First-principles data

the reaction Ir(CH2CHCH2)(CO)2* → Ir(CH2CHCH2)(CO)* + CO* on Ir(100) by r²SCAN+rVV10//rev-vdW-DF2 (remark: the same calculation in rev-vdW-DF2 missed its lab check) → activation energy (Ea) relative to the adsorbed reactant state 0.03 eV
the reaction Ru(chd)(CO)3* → Ru(CO)3* + chd* on Ru(10-15) precovered with 11.8 H per nm², 1.69 nm² cell, chd: 1,3-cyclohexadiene by RPBE//rev-vdW-DF2 (remark: an adsorbed state may be short-lived; DFT didn't follow the whole path; the reactant is unbound in this method, so this means little) → activation energy (Ea) relative to the adsorbed reactant state 0.99 eV
reaction Rh(MeCp)(chd)* → Rh(cyclo[C(CH2)CHCHCHCH])(chd)* + H* on Rh(111) precovered with 5.7 NH per nm², 1.57 nm² cell, chd: 1,3-cyclohexadiene by rev-vdW-DF2 (remark: this method missed its lab check on clean surfaces' barriers; the barrier may be far too high, as the path may not begin at the reactant's lowest pose) → activation energy (Ea) relative to the adsorbed reactant state 1.10 eV
the reaction HCl* → Cl* + H* on Mo(110) precovered with 8.0 Cl per nm², 1.12 nm² cell by rev-vdW-DF2 (remark: this method missed its lab check on clean surfaces' barriers; an adsorbed state may be short-lived; the layer rearranges into a higher form than its reference, and a lower one may exist; the saddle is mainly another motion than the bond's breaking) → activation energy (Ea) relative to the adsorbed reactant state 0.40 eV